At the RPBE level, RhNi$_{2}$Al$_{3}$ [P$\bar{3}$m1] shows a density of states within about 0.2 eV of the Fermi level of 0.581 states/eV per atom.
At the DFT (PBEsol) level, NbW$_{3}$C$_{2}$N$_{2}$ [Pmm2] (-1% biaxial strain in the (001) plane) shows a density of states within about 0.2 eV of the Fermi level of 0.224 states/eV per atom, an energy relative to the unstrained cell of 6.027 meV/atom and a mean in-plane stress, positive in tension of -9.249 GPa.
According to LDA (VWN), RuNiAl2 [P4/mmm] (+1% biaxial strain in the (110) plane) has a density of states within about 0.2 eV of the Fermi level of 0.351 states/eV per atom and a mean Fermi velocity of 5.331 10⁵ m/s.
According to DFT-LDA, an atomically thin sheet of NbZrS$_{2}$Te$_{2}$ (+2.4% biaxial strain in its plane) has a density of states within about 0.2 eV of the Fermi level of 0.632 states/eV per atom.
At the PW91 level, RuCoNiSi$_{6}$ [P3m1] (+3% biaxial strain in the (0001) plane) shows a density of states within about 0.2 eV of the Fermi level of 0.377 states/eV per atom.
At the optB86b-vdW level, an atomically thin sheet of PdTaNbS$_{6}$ (+4% biaxial strain in its plane) shows a density of states within about 0.2 eV of the Fermi level of 0.118 states/eV per atom.
According to r2SCAN meta-GGA, TaMo [Cmmm] (-0.8% biaxial strain in the (001) plane) has a density of states within about 0.2 eV of the Fermi level of 0.701 states/eV per atom and a mean Fermi velocity of 6.695 10⁵ m/s.
According to DFT (PBE), Ni$_{2}$InBi [Pmn2$_{1}$] has a density of states within about 0.2 eV of the Fermi level of 0.672 states/eV per atom.
According to optB88-vdW, Si$_{4}$C$_{3}$Ge [Amm2] has a density of states within about 0.2 eV of the Fermi level of 0.100 states/eV per atom.
At the DFT-LDA level, Ge4SnC3 [P3m1] (+1.5% biaxial strain in the (0001) plane) shows a density of states within about 0.2 eV of the Fermi level of 0.147 states/eV per atom, an energy relative to the unstrained cell of 5.887 meV/atom and a mean in-plane stress, positive in tension of 4.228 GPa.
At the optB88-vdW level, FeCoPt2 [P4/mmm] shows a density of states within about 0.2 eV of the Fermi level of 0.964 states/eV per atom, a mean Fermi velocity of 3.509 10⁵ m/s, a spin polarisation near the Fermi level of -59.00 % and a largest spin moment on one atom of 2.884 μB.
At the rev-vdW-DF2 level, BN (boron nitride) [P$\bar{6}$m2] shows a density of states within about 0.2 eV of the Fermi level of 0.219 states/eV per atom, a mean Fermi velocity of 8.601 10⁵ m/s and an energy relative to the P63/mmc structure of 2533 meV/atom.
At the DFT (PBE) level, Ni$_{4}$SiPd$_{3}$ [Pm] (spins alternating (010) planes) shows a density of states within about 0.2 eV of the Fermi level of 1.304 states/eV per atom and a largest spin moment on one atom of 0.000 μB.
At the PBE+D2 level, full-Heusler Co$_{2}$FeAl (remark: doubtful) shows a density of states within about 0.2 eV of the Fermi level of 0.261 states/eV per atom and a spin polarisation near the Fermi level of 62.45 %.
At the PW91 level, L11 PtAg shows a density of states within about 0.2 eV of the Fermi level of 0.399 states/eV per atom and a mean Fermi velocity of 8.499 10⁵ m/s.
At the LAK level, ZrNbTa$_{2}$Si$_{2}$ [Amm2] (at 6 GPa) shows a density of states within about 0.2 eV of the Fermi level of 0.605 states/eV per atom.
According to DFT (PBE), Hf2NbMoSi4 [Pmmm] has a density of states within about 0.2 eV of the Fermi level of 0.636 states/eV per atom.
At the DFT (PBEsol) level, TiMoSi$_{4}$ [Amm2] (+0.8% uniaxial strain along [100]) shows a density of states within about 0.2 eV of the Fermi level of 0.636 states/eV per atom, an energy relative to the unstrained cell of 0.234 meV/atom and a uniaxial stress, positive in tension of 0.698 GPa.
At the DFT (PBE) level, PdCuAuSn [Pmm2] (-3.6% biaxial strain in the (100) plane, other dimensions held) shows a density of states within about 0.2 eV of the Fermi level of 0.334 states/eV per atom, an energy relative to the unstrained cell of 39.53 meV/atom and a mean in-plane stress, positive in tension of -11.75 GPa.
At the DFT (PBE) level, W$_{3}$Mn$_{3}$Pt$_{2}$ [P$\bar{6}$m2] (-3% biaxial strain in the (11-20) plane) shows a density of states within about 0.2 eV of the Fermi level of 0.852 states/eV per atom, an energy relative to the unstrained cell of 34.35 meV/atom and a mean in-plane stress, positive in tension of -13.16 GPa.
At the DFT (PBE) level, PdCu$_{4}$Al$_{4}$Sn [Cm] (+1% biaxial strain in the (001) plane) (remark: doubtful: the k-mesh, or the interpolation on it, may be too coarse) shows a density of states within about 0.2 eV of the Fermi level of 0.239 states/eV per atom.
According to DFT (PBEsol), ordered Hf$_{0.5}$Ti$_{0.5}$NbC$_{2}$ [C2/m] (+1.2% biaxial strain in the (001) plane) has a density of states within about 0.2 eV of the Fermi level of 0.325 states/eV per atom, an energy relative to the unstrained cell of 5.941 meV/atom and a mean in-plane stress, positive in tension of 7.385 GPa.
According to DFT (PBEsol), MnZn [Pm-3m] has a density of states within about 0.2 eV of the Fermi level of 0.519 states/eV per atom, a mean Fermi velocity of 2.821 10⁵ m/s, a spin polarisation near the Fermi level of -45.34 % and a largest spin moment on one atom of 2.758 μB. In the lab, Mn0.50Zn0.50 (alloy, β1, CsCl type, Pm-3m) shows an ordered moment of 3.4 μB (for Mn, canted, total Mn moment, neutron diffraction).
According to SCAN, rock-salt NbC [Fm-3m] (on the lattice of NbN) has a density of states within about 0.2 eV of the Fermi level of 0.343 states/eV per atom and a mean Fermi velocity of 8.617 10⁵ m/s.
At the r2SCAN meta-GGA level, CuS (copper monosulfide) [P4$_{2}$/mmc] (-3% uniaxial strain along [110]) shows a density of states within about 0.2 eV of the Fermi level of 0.387 states/eV per atom, a mean Fermi velocity of 6.277 10⁵ m/s, an energy relative to the unstrained cell of 0.063 meV/atom and a uniaxial stress, positive in tension of -0.049 GPa.
At the DFT (PBE) level, antiperovskite Cr$_{3}$GaN shows a density of states within about 0.2 eV of the Fermi level of 1.031 states/eV per atom.
According to DFT-LDA, NiTi [P4/mmm] has a density of states within about 0.2 eV of the Fermi level of 1.191 states/eV per atom, a mean Fermi velocity of 3.619 10⁵ m/s and an energy relative to the CsCl type structure of 0.38 meV/atom.
At the DFT-LDA level, Mo$_{2}$PtAg [Pmm2] (-2.4% uniaxial strain along [010]) shows a density of states within about 0.2 eV of the Fermi level of 0.556 states/eV per atom, an energy relative to the unstrained cell of 11.81 meV/atom and a uniaxial stress, positive in tension of -10.47 GPa.
According to r2SCAN meta-GGA, CSi3 [P-4m2] has a density of states within about 0.2 eV of the Fermi level of 0.104 states/eV per atom.
At the DFT (PBE) level, hcp sodium shows a density of states within about 0.2 eV of the Fermi level of 0.468 states/eV per atom, a mean Fermi velocity of 10.60 10⁵ m/s, a Drude plasma energy (mean over directions) of 5.989 eV, a Drude plasma energy (in the basal plane) of 5.987 eV, a Drude plasma energy (along c) of 5.993 eV and a resistivity times mean free path, ρλ (mean over directions) of 14.11 10⁻¹⁶ Ω m². Measurements on Na (Im-3m) find a plasma energy of 5.91 eV (from optical plasma edge, core polarisation neglected). Measurements on Na (bcc, Im-3m) find a plasma energy of 5.71 eV (optical).
At the BLYP level, PdNi3 [Pmmm] shows a density of states within about 0.2 eV of the Fermi level of 1.615 states/eV per atom, a mean Fermi velocity of 2.221 10⁵ m/s, a spin polarisation near the Fermi level of -79.52 % and a largest spin moment on one atom of 0.705 μB.
At the r2SCAN meta-GGA level, Au$_{3}$CuSn$_{4}$ [P2/m] shows a density of states within about 0.2 eV of the Fermi level of 0.314 states/eV per atom.